Calculated properties

Compound & Space group & Functional & Calculated band gap [eV] \\
\hline
BeNF7 & R3m & optB86b-vdW & 3.01 \\